formula; symmetry; case; method; remark; result
Al5W; P6322; interstitial O next to a vacancy of W; DFT-r2SCAN; not checked against measurements; "ΔEf relative to the most stable O site (Al-rich limit set by E_f = 0 for a native defect) 0.67 eV; ΔEf relative to the most stable O site (W-rich limit set by E_f = 0 for a native defect) 3.33 eV; formation energy relative to the most stable O site, at the midpoint of the chemical potential range 2.00 eV"
hafnium disilicide; Cmcm; V_Si–O_i pair, vacant Si 4c position whose closest neighbor is Si, 2.58 Å away; RPBE; not checked against measurements; "ΔEf relative to the most stable O site (Hf-rich limit set by E_f = 0 for a native defect) 0.78 eV; ΔEf relative to the most stable O site (Si-rich limit set by E_f = 0 for a native defect) 1.27 eV; formation energy relative to the most stable O site, at the midpoint of the chemical potential range 0.78 eV"
Al5Mo; R-3c; V_Al–O_i pair, vacancy on the 12c Al site, in a hole beside the vacant site; RPBE; not checked against measurements; "ΔEf relative to the most stable O site (Al-rich limit set by E_f = 0 for a native defect) 0.82 eV; ΔEf relative to the most stable O site (Mo-rich limit set by E_f = 0 for a native defect) 0.32 eV; formation energy relative to the most stable O site, at the midpoint of the chemical potential range 0.57 eV"